Calculated properties

## Li₂AlCrS₄ [P2/m]
DFT-PBE results
formation energy from the elements: -1.13 eV/atom